Calculated properties

crystal, case, functional, remark, Arrhenius parameter Ea of molecular desorption at 250 °C [eV], log10 of the molecular desorption rate constant in s⁻¹ at 150 °C, log10 of the molecular desorption rate constant in s⁻¹ at 250 °C, log10 of the molecular desorption rate constant in s⁻¹ at 350 °C
amorphous SiO2 surface bearing 4.1 OH groups per nm², "dichlorobis(cyclopentadienyl)hafnium adsorbed on a full inhibitor layer of acetic acid (bound by AcOH + OH* → C2H3O2* + H2O; 3.4 per nm²), less one molecule per cell,, 1.45 nm² cell", transition-state theory on ωB97M-V//r²SCAN+rVV10, not checked against measurements; one patch of a glass that a learned potential made; the slab has a lower form; with estimated vibrations, 0.95, 6.3, 8.5, 9.9